Computed values

When SnSi5 [P3m1] is calculated with PET-MAD-S 1.6 (machine-learned potential), the elastic constant C44 is 39.34 GPa, the Poisson's ratio (Hill average) is 0.255, the Vickers hardness (empirical estimate) is 6.703 GPa, the longitudinal speed of sound in a polycrystal is 6.487 km/s, the transverse speed of sound in a polycrystal is 3.720 km/s and the elastic Debye temperature is 436.7 K.
When Cu₂ScGaO₄ [P3̄m1] is calculated with rSCAN, the volume is 11.8 Å³ per atom.
When a freestanding sheet of Bi₃SbSe₆ is calculated with PBEsol+D3(BJ), the ionization potential is 5.64 eV.
When Pb3SnTe4 [P4/mmm] (-2.4% biaxial strain in the (001) plane) is calculated with AM05, the volume is 32.0 Å³ per atom.